According to HSE06-D3(BJ)//r2SCAN+rVV10, the reaction O-H* + O-Ni(acac)* → (O)2Ni* + Hacac (later ligand exchange; following O-H* + Ni(acac)2 → O-Ni(acac)* + Hacac; the grafted Ni is bonded to one O, one OH and one Si of the surface) on amorphous SiO2 with 4.1 OH per nm² (1.45 nm² cell) (remark: r2SCAN+rVV10 missed its lab check on barriers; a second program differs on some of this step's energies; a spin crossing wasn't calculated; a structure isn't fully relaxed; its electronic state is in doubt; one patch of a glass that a learned potential made; the path ends above the lowest product, and the step's own rise may be far lower) has a max(Ej − Ei) over all states i and later states j of the reaction path, including the desorbed state of 2.80 eV.